Calculated properties

When K2ScSbTe2S2 (space group P2/m) is calculated with DFT-PBEsol (remark: doubtful: the cell and its end members may not have kept one structure), the enthalpy of mixing ΔH_mix from the P2/m end members K2ScSbTe4 and K2ScSbS4 is 89.33 meV/atom.